{"formula": "indium substituting for hafnium near the interface of amorphous HfO2 on amorphous In3GaZn2O8", "case": "within a-In3GaZn2O8, 0.0 Å beyond interface 1, first shell of 6 O", "xc": "HSE", "remark": "one site in one model; a metastable level; the glass itself may hold the carrier; this method missed its lab check", "thermodynamic charge-state transition energy (0/-1) measured from the valence band top of amorphous In3GaZn2O8 [eV]": 0.75, "depth of the (0/-1) defect level below the conduction band edge of amorphous In3GaZn2O8 [eV]": 1.52, "thermodynamic charge-state transition energy (0/-1) measured from the valence band top of amorphous HfO2 [eV]": 1.16, "depth of the (0/-1) defect level below the conduction band edge of amorphous HfO2 [eV]": 4.39}